Simulation summary

molybdenum monoboride in I41/amd, No. 141 by LDA → density of states within about 0.4 eV of the Fermi level 0.358 states/eV per atom
Sn2Au in Fm-3m, No. 225 by vdW-DF3-opt2 → density of states within about 0.4 eV of the Fermi level 0.519 states/eV per atom